Calculated properties

Compound; Space group; System; Theory; Remark; Result
ordered In1.5Ga0.5O3; R3; neutral vacant In site (Va(In)) (site 2 of 3), cell size N_atoms = 40; AM05; -; "net μ_spin per cell 3 μB; largest local spin magnetic moment μ_spin 0.425 μB"
ordered Ga0.5Al0.5As0.5Sb0.5 (11-20) surface; P3m1; 4.2-Å-thick slab; GGA-PBE; doubtful: it includes the strain energy of another functional's geometry; specific surface energy 0.38 J/m²
ordered Hg0.5Cd0.5Te; P-4m2; -; GGA-PBEsol; doubtful; "shear modulus (VRH average) 10.98 GPa; Hill Young's modulus EH 30.28 GPa; elastic stiffness coefficient c11 59.46 GPa; elastic stiffness coefficient c12 28.61 GPa; elastic stiffness coefficient c13 37.15 GPa; elastic stiffness coefficient c33 50.62 GPa"
tetradymite-type Sb2SeTe2; -; with +2% equibiaxial strain applied parallel to (0001); HSE06@PBE; -; calculated ε(lowest unoccupied) − ε(highest occupied) 0.112 eV
SiSe2; P2_1/c; Cl substitutional on Se (Cl(Se)) (site 1 of 4), x_Cl = 3.12%; r2SCAN+D3(BJ); -; "length of lattice vector a 6.289 Å; lattice constant b 17.18 Å; c 6.183 Å; avg. dopant–NN distance (2 neighbors) 2.601 Å; volume change per atom 0.906 %"
NbPO5; P4/nmm; -; HSEsol; -; "calculated largest gap near EF 4.736 eV; calculated ε(lowest unoccupied) − ε(highest occupied) 4.736 eV"
FeNbS4; P-6m2; neutral H at an interstitial site (H(i)), 24-atom supercell, elemental reference states; r2SCAN+rVV10; doubtful; defect formation enthalpy ΔHf 1.32 eV
ScAgP2S6; P-31c; two-dimensional structure, 2-layer stack; PBE+D3(BJ); -; electron affinity (EA) 4.16 eV